Simulation summary

We ran DFT-r2SCAN on SnInPd5 in P4/mmm and found that its calculated Eg^SOC is 0.00 eV.